With HSE, we obtain for Ag1 Au5 Cd2 (space group No. 139) a near-Fermi-level density of states (DOS, window half-width ≈ 0.4 eV) of 0.242 states/eV per atom and a highest Γ-point phonon frequency of the simulation cell of 148.9 cm⁻¹. With r²SCAN, we obtain for Au8 Sc2 Ti1 Zr1 (space group No. 139) a near-Fermi-level density of states (DOS, window half-width ≈ 0.4 eV) of 0.360 states/eV per atom, a spin polarization P close to the Fermi level of 17.23 % and a max. atomic spin moment m_s of 0.888 Bohr magnetons. Calculations on Bi3 Ga4 In2 P3 (space group No. 156) with r²SCAN yield a near-Fermi-level density of states (DOS, window half-width ≈ 0.4 eV) of 0.121 states/eV per atom. With r²SCAN, we obtain for In1 Y2 Zn1 (space group No. 139) a near-Fermi-level density of states (DOS, window half-width ≈ 0.4 eV) of 0.612 states/eV per atom. Calculations on Al3 Ga4 N1 Sb6 (space group No. 160) with TASK yield a near-Fermi-level density of states (DOS, window half-width ≈ 0.4 eV) of 0.047 states/eV per atom. Calculations on V2Ni3Pd (space group Pmm2) with LDA yield a near-Fermi-level density of states (DOS, window half-width ≈ 0.4 eV) of 0.874 states/eV per atom. Calculations on As1 Bi2 Sb5 Ti4 (space group No. 38) ((010) biaxial strain, ε_∥ = +2.4%, ε_⊥ = 0) with LDA yield a near-Fermi-level density of states (DOS, window half-width ≈ 0.4 eV) of 0.523 states/eV per atom, an energy difference ΔE with respect to the unstrained lattice of 16.90 meV atom⁻¹ and an average in-plane normal stress (+ tensile, − compressive) of 5.008 GPa. Calculations on Mn1 Nb10 Re1 (space group No. 139) with optB88-vdW yield a near-Fermi-level density of states (DOS, window half-width ≈ 0.4 eV) of 0.988 states/eV per atom.